First-principles data

Calculations on a S substitutional on As (S$_{As}$) in cubic Al$_{8}$SbAs$_{7}$ [F$\bar{4}$3m, No. 216] (an ordered alloy, on the 24g site with 4 Al neighbours at a mean 2.47 Å) with DD-RSH-CAM yield a nearest-neighbor S-Al distance (charge state +1) of 2.45 angstrom and a Δr(S) from the lattice site, q = +1 of 0.01 angstrom.